Ru(acac)2(CO)2* → Ru(CH3C(O)CHC(CH2)O)(acac)(CO)2* + H* step on ruthenium (0001) bearing 7.5 adsorbed O atoms per nm², 1.59 nm² cell, acac: acetylacetonate / rev-vdW-DF2 (remark: this method missed its lab check on clean surfaces' barriers; any barrier to entering the layer is left out) / energy of the transition state relative to the gas-phase reactant: -1.84 eV